Computed values

We ran r²SCAN+rVV10 on the reaction B-O + NH3 → B-NH2 + H-O of one molecule with one B-O bond in borosilicate glass with four B to 15 Si (modelled as Si30B8O72) (at one 1.36 Å bond picked as typical, with the attacked B bonded to 3 O, and the leaving O to 1 B and 1 Si at an angle of 143° to the bond, at the transition state) (remark: the glass is a bond-switching model) and found that its Bader charge on the attacked B atom is 2.40 e, its net atomic charge of the leaving O from Bader analysis is -1.50 e, its net Bader charge on the reacting molecule's N is -1.57 e and its q$_{Bader}$(transferred H) is 0.60 e. We ran r²SCAN+rVV10 on the reaction B-O + H2 → B-H + H-O of one molecule with one B-O bond in amorphous Si$_{28}$B$_{6}$P$_{4}$O$_{75}$ (BPSG, 3 B : 2 P : 14 Si) (at one 1.37 Å bond picked for a low transition state, with the attacked B bonded to 3 O, and the leaving O to 1 B and 1 Si at an angle of 129° to the bond, with the molecule beside it, before it reacts) (remark: the glass is a bond-switching model) and found that its Bader charge on the attacked B atom is 2.44 e, its net atomic charge of the leaving O from Bader analysis is -1.62 e, its Bader charge of the molecule-derived attacking H is -0.07 e and its q$_{Bader}$(transferred H) is 0.07 e. When the reaction B-N + NH3 → B-NH2 + H-N of one molecule with one B-N bond in SiBCN glass (H atomic fraction 8%, model stoichiometry Si$_{28}$B$_{24}$N$_{54}$C$_{8}$H$_{10}$) (at one 1.58 Å bond picked as typical, with the attacked B bonded to 3 N, and the leaving N to 3 B and 1 Si at angles of 103°, 106° and 136° to the bond, before the molecule comes) is calculated with r²SCAN+rVV10 (remark: the glass is a bond-switching model), the Bader charge on the attacked B atom is 2.25 e and the net atomic charge of the leaving N from Bader analysis is -2.25 e.